Compound	Space group	Case	Method	Remark	Result
diamond cubic Si	-	carbon–germanium complex (Cᵢ–Ge(Si)), charge +1, spin 1/2, about Cs symmetry, nucleus: Si with 4 Si at 2.29 to 2.36 Å, 3.39 Å from the atom with the most spin, mean of 2 alike	PBEsol on HSE06 geometries	sensitive to the k-mesh	net spin on the atom (in its Voronoi cell) 0.016 electrons
amorphous InGaZnO4 of low density (5.24 g/cm³)	-	Zn atom (bonded to 4 O; 3.52 Å from the defect) at interstitial H (charge -1; as H on metal; nearest metals In at 1.9 Å, In at 2.1 Å, Ga at 3.1 Å, Ga at 3.1 Å and Zn at 3.4 Å)	r²SCAN	not checked against measurements; a learned potential made the glass; usually not the lowest form at this charge; without the cell's charged background, about 0.2 eV higher per unit of positive charge; with the core hole its sign may differ	initial-state Zn 1s binding-energy shift (relative to its element's mean in the defect-free film) 0.10 eV; initial-state Zn 1s binding-energy shift (relative to the same atom without the defect) 0.01 eV
hydroxylated m-ZrO₂(1̄11) with 4.5 bridging OH/nm²	-	(cyclopentadienyl)trimethoxohafnium adsorbed, surface cell area 1.33 nm², p = 10 Pa	transition-state theory on rev-vdW-DF2//r2SCAN+rVV10	not checked against measurements; includes a rearrangement of the surface	log10 of the equilibrium fractional coverage by the intact molecule, ignoring reactions (250 °C) 0.0
gas-phase dissociation CdMe⁺ → Cd + CH3⁺	-	-	ωB97M-V//ωB97X-D3(BJ)	not checked against measurements	dissociation energy at 0 K 3.20 eV
an O vacancy near the interface of amorphous SiO2 on amorphous InGaZnO4	-	4.3 Å into the amorphous InGaZnO4 from interface 2, at a site bonded to 4 Zn	HSE06	one site in one model; a metastable level; the glass itself may hold the carrier; includes a wider rearrangement of the stack; this method missed its lab check; includes rebonding	vertical level above valence band of amorphous InGaZnO4 (charge +1 to 0) 3.39 eV; relaxation energy after the vertical transition (charge +1 to 0) 0.98 eV; vertical level above valence band of amorphous InGaZnO4 (charge 0 to +1) 0.33 eV; relaxation energy after the vertical transition (charge 0 to +1) 2.08 eV; mass-weighted displacement ΔQ between the charge states (+1/0) 20.3 amu^½ Å
zinc-blende AlAs	F-43m	Sb on Al's site, neutral	HSE06	from a small supercell, whose images affect the defect strongly; the force constants are rough	on-site force constant of Sb (in any direction) 8.6 eV/Å²
interstitial Mg solute atom in hydrogen-containing amorphous silicon nitride (SiN:H, 20% H)	-	q = 0 e, averaged over the simulation cells	PBEsol on r2SCAN geometries	not checked against measurements; the glass is a bond-switching model; the guest binds to a flaw of the glass in some cells; a lower path may be missing	barrier to migrate 10 Å from its lowest site 2.76 eV
bare monoclinic HfO2(-111)	-	Cl atom (bonded to Zr, and to 2 Hf of the surface) of intact adsorbed ZrCl4, coverage 0.76 per nm²	r2SCAN+rVV10	partly dissociated, with a bond stretched by over 18%	bond length Cl-Zr 2.83 Å; shortest bond length Cl-Hf (to the surface) 2.84 Å; longest bond length Cl-Hf (to the surface) 3.07 Å; height above the adsorbate-free surface's top heavy atom 1.1 Å
Ruddlesden-Popper phase Sr₂TiO₄	-	(001) film clamped to the lattice of SrMoO3, space group Fmm2	r2SCAN+rVV10	not checked against measurements	effective coordination number of Ti 6; largest displacement of Ti from its ideal site 0.04 Å; largest displacement of O from its ideal site 0.04 Å
AlH(CH₃)₂* → AlH(CH₃)* + CH₃* on acac-precovered, Al-terminated θ-CuAl₂(001) (2.2 acac/nm²)	-	1.83 nm² cell, acac: acetylacetonate	harmonic transition-state theory on r2SCAN+rVV10//rev-vdW-DF2	the same calculation in rev-vdW-DF2 missed its lab check on clean surfaces' barriers; the surface itself rearranges; the layer rearranges into a higher form than its reference, and a lower one may exist; the layer has a lower arrangement that the search missed; counts from the reactant's rearranged layer	log10 of the backward rate constant in s⁻¹ (300 °C, per site at unit coverages) 7.8
Ag adsorbed on a freestanding phosphorene monolayer	-	-	HSE06	such sites, shapes and spins missed their lab check	height of the Ag atom above the sheet's outer atomic plane (charge 0) 1.59 Å; Bader charge of the Ag atom (charge 0) 0.22 e; net spin moment (charge -1) 0.0 μB; distance from the Ag atom to its nearest neighbour, P (charge -1) 2.48 Å; height of the Ag atom above the sheet's outer atomic plane (charge -1) 1.63 Å; Bader charge of the Ag atom (charge -1) 0.18 e
amorphous SiO2 with 4.1 OH per nm²	-	MoO2Cl2 adsorbed on a full inhibitor layer of pyridine (bound by pyridine → pyridine*; 2.1 per nm²), less one molecule per cell,, 1.45 nm² cell, gas at 10 Pa	transition-state theory on rev-vdW-DF2//r2SCAN+rVV10	not checked against measurements; one patch of a glass that a learned potential made; the slab has a lower form; with estimated vibrations	log10 of the equilibrium fractional coverage by the intact molecule, ignoring reactions (400 °C) -6.9
elementary step SiFN(CH₃)₂* + * → N(CH₃)₂* + SiF* on Si-terminated Mo₃Si(110)	-	-	harmonic transition-state theory on r2SCAN+rVV10//rev-vdW-DF2	the same calculation in rev-vdW-DF2 missed its lab check on barriers	log10 of the forward rate constant in s⁻¹ (200 °C) 6.3; log10 of the forward rate constant in s⁻¹ (300 °C) 7.7; log10 of the forward rate constant in s⁻¹ (400 °C) 8.7; log10 of the backward rate constant in s⁻¹ (300 °C, per site at unit coverages) 10.5
Hf₂PdH₂	I4/mmm	crystal structure from r2SCAN	LAK + Boltzmann transport with a constant mean free path	the same calculation in r2SCAN missed its lab check; a component's sign depends on the scattering that is assumed	ordinary weak-field Hall coefficient at 295 K (negative if electron-like) (field along a) -1.18 ×10⁻¹⁰ m³/C; ordinary weak-field Hall coefficient at 295 K (negative if electron-like) (field along c) -0.007 ×10⁻¹⁰ m³/C; ordinary weak-field Hall coefficient at 295 K (negative if electron-like) (averaged over directions) -0.790 ×10⁻¹⁰ m³/C
amorphous HfO₂ film on amorphous Al₂O₃	-	O atom (bonded to 3 Al at 1.74 to 1.85 Å; 2.4 Å from the defect's centre; 3.0 Å into the amorphous Al2O3 from the interface) at an O vacancy (charge 0; 1.9 Å into the amorphous Al2O3 from the interface) in a stack	HSE06 ΔSCF	atoms' shifts narrowly missed their lab check; one small model of the interface	core-level O 1s binding-energy shift (relative to the same atom without the defect) 0.26 eV
Rh adatom on bare GaAs(110)	-	-	r2SCAN+rVV10	it lies within the top layers, so is no ordinary adatom	distance to the nearest Ga atom (at its lowest site) 2.48 Å; height above the clean surface's outermost atom (at its lowest site) -0.51 Å; Bader charge (at its lowest site) -0.24 e; magnitude of its Hirshfeld spin moment (at its lowest site) 0.59 μB
the Ta adatom on Al/Ta-terminated D022 Al3Ta(112)	-	ideal cut	RPBE + transition-state theory with r2SCAN vibrations	the same calculation in r2SCAN missed its lab check on pure metals' adatoms; its lowest form is Ta on Al's site plus Al adatom; a lower path may exist; uses lower magnetic states in which it wasn't relaxed	log10 of the defect's own diffusion coefficient in cm²/s at 300 °C (across [11-1]) -20.5; log10 of the surface mass-transport diffusivity δD in cm³/s at 100 °C (across [11-1], stoichiometric crystal) -56.9; log10 of the surface mass-transport diffusivity δD in cm³/s at 300 °C (across [11-1], stoichiometric crystal) -40.4; log10 of the surface mass-transport diffusivity δD in cm³/s at 400 °C (across [11-1], stoichiometric crystal) -35.8
reaction cyclo[CH(SiH3)CHCHCHCH]* → cyclo[CH(SiH2)CHCHCHCH]* + H* on Si-terminated hexagonal MoSi2(10-11)	-	-	optB88-vdW//rev-vdW-DF2	the same calculation in rev-vdW-DF2 missed its lab check; the saddle is mainly another motion than the bond's breaking	activation barrier from the adsorbed reactant 0.69 eV; energy of the transition state relative to the gas-phase reactant -0.52 eV
GeH₄/β-Ga₂O₃(010) adsorption system, bare surface	-	coverage 0.73 per nm², reacted: split into GeH3 (on O) and H (on Ga), 1 Ge-H bond opened	HSE06-D3//r2SCAN+rVV10	not checked against measurements; the surface is metastable, as it has a lower form; other products may be lower	reactive adsorption energy from the gas (negative if exothermic) -1.79 eV
clean Cu(111)	-	reaction HfCpCl3 → HfCl3* + C5H5* (HfCpCl3 = trichloro(cyclopentadienyl)hafnium) at a full inhibitor layer of aniline (bound by aniline → C6H6N* + ½ H2; 5.4 per nm²), less one molecule per cell,, surface cell area 1.48 nm², p = 10 Pa	transition-state theory on r2SCAN+rVV10	not checked against measurements; the top may be a constrained point on the way into the layer; with estimated vibrations	log10 of the prefactor of the reaction from the adsorbed state in s⁻¹ (250 °C) 12.7; log10 of the rate constant of the reaction from the adsorbed state in s⁻¹ (250 °C) -10.1
amorphous In-Ga-Zn oxide (In:Ga:Zn = 1:1:2)	-	O atom (bonded to 2 In and 2 Zn at 2.05 to 2.35 Å), defect-free, quenched sample 6	r²SCAN	such values missed their lab check; a learned potential made the glass	quadrupole coupling C_Q of ¹⁷O -4.01 MHz; field-gradient asymmetry η 0.24
Li₂PdIn	F4̄3m	-	PBEsol	-	lattice constant a 6.311 Å
amorphous In-Ga-Zn-O (In:Ga:Zn = 3:1:2)	-	Zn atom (bonded to 4 O; 3.01 Å from the defect) at an O vacancy holding one H (charge -1; as H on metal; the missing O was bonded to 3 In and 1 Zn; nearest metals Zn at 1.7 Å, In at 2.1 Å, In at 2.4 Å, In at 2.5 Å and In at 3.5 Å)	LAK on r2SCAN geometries	such values missed their lab check; a learned potential made the glass; it may ionize in a larger cell; metals trap two of the electrons, and in HSE06 such forms are almost never as stable as charge +1	quadrupole coupling C_Q of ⁶⁷Zn -17.7 MHz
bare Ru(0001)	-	reaction Ru(tmm)(CO)3 → C7H5O3Ru* + H* (by C-H scission; Ru(tmm)(CO)3 = tricarbonyl(trimethylenemethane)ruthenium) at a full inhibitor layer of trimethoxy(propyl)silane (bound by Si(nPr)(OMe)3 → SiC6H15O3* + ½ H2; 1.9 per nm²), 1.57 nm² cell	rev-vdW-DF2//r2SCAN+rVV10	not checked against measurements; an unconfirmed saddle; the inhibitors move aside, over an unknown barrier	transition-state energy (relative to the separated reactants) 0.43 eV; activation barrier (from the adsorbed state) 0.84 eV; shift of the transition-state energy by the inhibitor (inhibited less uninhibited surface, each at its best site) 3.46 eV